Computed values

Formula & Symmetry & Case & Functional & Remark & Result \\
\hline
HfIrCoAl & F-43m, No. 216 & (110) surface, 8.7 Å thick film & LDA & doubtful: it includes the strain energy of another functional's geometry & γ_surf 2.20 J/m² \\
Y8GaSb3Te4 & R-3m & Pb substituting for Sb, 1 in 6 & HSEsol & - & mean density of states in a window of roughly ±0.4 eV centred on E_F 0.232 states/eV per atom \\
SiO2 (silicon(IV) oxide) & P1, No. 1 & vanadium dopant on a Si site (site 2 of 4), site fraction 1/16 & PBEsol & - & cell spin magnetic moment 1 μ_B; maximum site-projected spin moment 0.748 μ_B \\
SrCo2Sb2 & I4/mmm, No. 139 & (100) surface, 8.6 Å thick film & HSE06 & - & computed VBM–CBM gap 0.00 eV \\
MgCu2O4 & Imma, No. 74 & N dopant on an O site (next to 2 Cu and 2 Mg), with 12.5% nitrogen & PBEsol & - & near-E_F spin polarization -8.29 % \\
Zr4CuNi & I422, No. 97 & - & HISS & - & mean density of states in a window of roughly ±0.4 eV centred on E_F 0.782 states/eV per atom \\
Ti5MoCu2 & I4/mmm & (100) surface, 8.9 Å film & HSE06 & - & E_vac − E_F 4.19 eV \\
TaNbP2 & Pc, No. 7 & neutral native P interstitial, 32-atom cell, μ_i = μ_i(pure element) & r2SCAN & doubtful & formation energy E_f 4.02 eV \\
Fe6NiPtN2 & Fm-3m & - & LDA & doubtful: it includes the strain energy of another functional's geometry & formation energy per atom -0.30 eV/atom \\
CaFeO2Cl & C2/m, No. 12 & (100) surface, 4.7 Å thick film & HSE06 & not the ground state & ionization potential 6.20 eV \\
Sr2AgAl & P21/m, No. 11 & (100) surface, 11.9 Å thick film & PBEsol & - & mean density of states in a window of roughly ±0.2 eV centred on E_F 0.789 states/eV per atom \\
Ba2Ga3Sn5 & C222, No. 21 & Al dopant on a Sn site (site 1 of 4), site fraction 1/15 & HSE06 & - & mean density of states in a window of roughly ±0.4 eV centred on E_F 0.355 states/eV per atom \\